1. orthorhombic BaSrTa2O4N2 (space group Cmc2_1): r2SCAN+rVV10 density 8.07 g/cm³, energy above competing phases 74 meV/atom, cohesive energy 6.85 eV/atom
2. ScRu8Si7 (space group Pm-3m): revTPSS volume 13 Å³/atom
3. hexagonal V3Ga2C2 (space group P6_3/mmc), (0001) facet: r2SCAN work function 4.4 eV
4. orthorhombic Cs4NiPtAs4 (space group Pnnm): r2SCAN bulk modulus 20 GPa
5. YAl13N14 (space group C222): r2SCAN net moment 0.0 μB/atom
6. tetragonal SrPd2As2 (space group P4/mmm), interstitial hydrogen atom (H(i)): r2SCAN (remark: sensitive to the k-mesh) binding energy of one added H atom -0.29 eV
7. tetragonal W2Si (space group P4_2/mnm), (100) facet: r2SCAN work function 4.8 eV
8. tetragonal Cs2Ba4Sc22Ge6N17 (space group I4/mmm): r2SCAN density 4.54 g/cm³, energy above competing phases 84 meV/atom, cohesive energy 5.59 eV/atom, states at Fermi level 0.18 per eV per atom
9. monoclinic Ti5Al7 (space group C2/m): r2SCAN net moment 0.0 μB/atom
10. monoclinic CsAgHfTe3 (space group P2_1/m): r2SCAN+rVV10 density 6.58 g/cm³, energy above competing phases -3 meV/atom, cohesive energy 3.95 eV/atom
11. orthorhombic HgCdNb2O7 (space group Ima2), (011) facet: r2SCAN (remark: may be polar) surface energy 1.2 J/m2
12. cubic molybdenum trioxide (MoO3) (space group P2_13): r2SCAN+U net moment 0.0 μB/atom
13. Co5Ge (space group P-3m1): r2SCAN shear modulus 87 GPa, Young's modulus 226 GPa
14. hexagonal Ba5Ru2O9I2 (space group P6_3/mmc): r2SCAN+rVV10 largest atomic moment 1.41 μB, magnetisation 0.00 T, lead of parallel spins over the best other order -24 meV per magnetic atom
15. Sc5Zr3 (space group Amm2): r2SCAN energy of formation 0.0 eV/atom
16. triclinic K4ZnO3 (space group P-1), (101) facet: r2SCAN surface energy 0.4 J/m2